BaLa2S4 [Pnma], (001) surface, ending in S over S and Ba, from the bulk band edges
functional: r²SCAN+rVV10
IP: 6.1 eV